First-principles data

* ZrN (zirconium(III) nitride) (space group Fm3̄m, #225), Be interstitial (Beᵢ): optB86b-vdW on r2SCAN geometries (remark: not checked against measurements) solution energy of Be relative to bulk Be 4.45 eV
* F impurity at the bcc W Σ5 (210)[001] symmetric tilt GB, 1.11 solute atoms per nm²: RPBE (remark: the same calculation in r2SCAN missed its lab check) impurity segregation energy at its preferred segregation site, relative to its preferred site in bulk tungsten (negative if bound) -3.11 eV
* the reactant complex of the gas-phase oxidative addition PtCl2(CO)2 + HF → PtHCl2F(CO)2, singlet: ωB97M-V//ωB97X-D3(BJ) (remark: not checked against measurements) enthalpy relative to the separated reactants at 298 K -26.9 kJ/mol
* zinc-blende cadmium(II) telluride (space group F4̄3m, #216), O interstitial (Oᵢ), in the growth that favours it most, with chemical potentials relative to the elements of -1.81 eV for O: r2SCAN+rVV10 with HSE06 band edges (remark: a lower state may be missing; not checked against measurements) formation energy (charge 0, Fermi level at VBM) 1.71 eV, formation energy (charge -2, Fermi level at VBM) 4.08 eV, ΔHf (EF = E_VBM + Eg/2) 1.71 eV
* ligand exchange Cu(acac)2 + SiH₂I₂ → Cu(acac)I + SiH₂IOC(CH₃)(CHC(CH₃)(O)) in the gas phase, acac: acetylacetonate: r2SCAN-D4//ωB97X-D3(BJ) (remark: not checked against measurements) heat of reaction ΔH at 298 K -11.8 kJ/mol
* (0001) surface of AlN with three fluorine atoms for every four outermost aluminum atoms, surface F atom (bonded to Al; level with the adsorbate-free surface's top heavy atom; F-Al 1.66 Å; one of 2 alike) beside reacted SiMe3Cl (split into C3H9Si (on F) and Cl (on Al)), coverage 1.00 per nm²: r2SCAN on r2SCAN+rVV10 geometries (remark: the slab has an unscreened polarization field; other products may be lower) atoms-in-molecules (AIM) charge on F in the ground state -0.86 e, q_Bader(F) with the core hole (hole charge included) -0.02 e, range of initial-state F 1s core-level shifts among like atoms (max − min) 0.14 eV
* H–Si(100)(2×1) with one Si–H bond per dimer atom, band of the bend of CH bonded to two C and Hf (mixed with the C-C stretch of CH bonded to two C and Hf; the highest in wavenumber of 6 such; one mode per cell) at the reacting site after the step Si-H* + Hf(MeCp)2Me(OMe) → Si-Hf(MeCp)2(OMe)* + CH4, 1.2 nm² cell: r2SCAN+rVV10 (remark: the product may have lower forms) harmonic frequency 1431 cm⁻¹, harmonic vibrational frequency upon H-to-D isotopic substitution 1347 cm⁻¹
* amorphous Ga-Zn-O with Ga:Zn = 1:5, Zn atom (bonded to 3 O; 3.60 Å from the defect) at an O vacancy (charge +2; the missing O was bonded to 1 Ga and 3 Zn; nearest metals Ga at 2.0 Å, Zn at 2.1 Å, Zn at 2.6 Å, Zn at 2.7 Å and Ga at 3.2 Å): HSE06 on r2SCAN geometries (remark: such values missed their lab check; a learned potential made the glass) electric quadrupole interaction constant C_Q(⁶⁷Zn) 49.1 MHz
* clean (0001) surface of cobalt, band of the S-C stretch of CH2 bonded to C and S (one mode per cell) at the reacting site after the step EtSH → SEt* + H* (EtSH dissociates at a bond to H), 0.8 nm² cell: PBEsol (remark: such values missed their lab check in r2SCAN+rVV10; the product may have lower forms) harmonic frequency 624 cm⁻¹
* gas-phase reaction Mo(MeCp)(CO)(NO) + Si(CH3)(OSiH3)3 → Mo(Si(OSiH3)3)(MeCp)(CH3)(CO)(NO), second reactant: a molecular model of a methyl; surface modeled: a low-k organosilicate: ωB97X-D3(BJ) (remark: the path may end in a higher isomer of the product) Hirshfeld charge at the Mo center of the product 0.39 e
* elementary step CHCHCHCC* + O* → CCHCHCC* + OH* on Ir(100): harmonic transition-state theory on rev-vdW-DF2 (remark: this method missed its lab check on barriers) common logarithm of the rate constant of the back reaction in s⁻¹ per site, at 300 °C and unit coverages 10.8
* aqueous cleavage of the Si-H bond of SiH2(NH2)-H (a cluster model of hydrogen-rich nitride or polysilazane) by HF, 3 further explicit waters, etchant at 1 mol/L, a second alternative to the lowest path found, associative path: ωB97M-V/SMD//B3LYP-D4 (remark: this method missed its lab check) ΔG‡(25 °C, largest rise from reactants or any earlier minimum) 117.0 kJ/mol
* gaseous MnCp(CO)(CNMe), name: carbonyl(cyclopentadienyl)(methyl isocyanide)manganese: ωB97M-V//ωB97X-D3(BJ) (remark: a ground state's spin is unsure; spin-contaminated) energy of the relaxed anion relative to the anion at the neutral geometry -0.73 eV
* 4H-SiC(0001̄) slab whose top-layer C atoms are each capped with a single F, etch step (*Si)3CF + HF(g) → (*Si)2CHF + *SiF (HF breaking the C-Si back bond), 0.98 nm² cell: RPBE//r2SCAN+rVV10 (remark: r2SCAN+rVV10 missed its lab check on barriers; on the hexagonally stacked one of this polytype's two terraces; other bonds change too) Ea (from the adsorbed state) 3.52 eV, TS energy relative to isolated reactants 3.56 eV, reverse activation energy 0.72 eV, ΔE‡_overall (maximum of Ej − Ei with state j after state i) 3.56 eV
* ScAl intermetallic (space group Pm3̄m, #221), free-standing 3.1 nm thick (110) film, 13 atomic layers: RPBE on rescaled r2SCAN geometries (remark: not checked against measurements) formation energy per atom relative to the parent bulk crystal at 0 K 0.092 eV per atom, excess energy per unit nominal surface area at 0 K 1.16 J/m²
* a Ge vacancy near the interface of pseudomorphic Ge on Si(001), 0.7 Å into the Ge from interface 1, at a site bonded to 2 Ge + 2 Si: HSE06 (remark: one site in one model; shallow levels aren't counted) charge state of lowest formation energy with EF at the germanium valence band edge 0.00 e, defect charge state with the Fermi level at the Ge conduction band edge -2 e